C vacancy with added 3 H near the interface of SiO2 on the polar faces of 4H-SiC, 4H-SiC(0001) Si-face/SiO2, interface no. 1, 3.8 Å on the semiconductor side by HISS (remark: one site in one model; a metastable level in HSE06; the same calculation in HSE06 missed its lab check) => transition level above valence band of 4H-SiC (+3/+2) 1.23 eV